crystal; system; method; remark; result
amorphous indium gallium zinc oxide with an atomic ratio of In:Ga:Zn = 1:1:2; "Zn atom (bonded to 4 O; 3.92 Å from the defect) at an O vacancy holding one H (charge +1; as H on metal; the missing O was bonded to 1 In, 1 Ga and 1 Zn; nearest metals Ga at 1.6 Å, In at 2.1 Å, Zn at 2.4 Å, Zn at 3.2 Å and Zn at 3.3 Å)"; LAK on r2SCAN geometries; "such values missed their lab check; a learned potential made the glass; the sign means little, as η is near 1"; C_Q(⁶⁷Zn) -10.9 MHz
amorphous Ga-Zn oxide (Ga:Zn = 1:2); "Zn atom (neighbours O at 1.86, 1.92 and 1.95 Å; nearest metal Zn at 2.73 Å; 2.51 Å from the defect) at an O vacancy (charge +2; the missing O was bonded to 4 Zn; nearest metals Zn at 2.1 Å, Zn at 2.4 Å, Zn at 2.5 Å, Zn at 2.9 Å and Ga at 3.0 Å)"; HSE06 on r2SCAN geometries; "such values missed their lab check; a learned potential made the glass; includes a lasting rearrangement of the glass"; "C_Q(⁶⁷Zn) 48.2 MHz; ηQ 0.47"
a-InZnO (In:Zn = 1:3); "Zn atom (bonded to 4 O; 3.46 Å from the defect) at an O vacancy holding one H (charge +1; as H on metal; the missing O was bonded to 1 In and 3 Zn; nearest metals Zn at 2.0 Å, Zn at 2.0 Å, In at 2.4 Å, Zn at 2.4 Å and Zn at 3.2 Å)"; LAK on r2SCAN geometries; "such values missed their lab check; a learned potential made the glass"; C_Q(⁶⁷Zn) 41.7 MHz
amorphous In-Ga-Zn oxide (In:Ga:Zn = 3:1:2); "Zn atom (bonded to 4 O; 2.37 Å from the defect) at an O vacancy holding two H (charge +2; as one H on metal and a hydroxyl; the missing O was bonded to 1 In, 1 Ga and 2 Zn; nearest metals Zn at 1.7 Å, Ga at 2.0 Å, Zn at 2.1 Å, In at 3.0 Å and Ga at 3.4 Å)"; HSE06 on r2SCAN geometries; "such values missed their lab check; a learned potential made the glass; includes a lasting rearrangement of the glass"; C_Q(⁶⁷Zn) -23.2 MHz